Computed values

Within PW91, Ti$_{2}$GeSi$_{3}$ (C2, #5) is found to have a DOS near E$_{F}$ (about ±0.2 eV) of 0.366 states/eV per atom.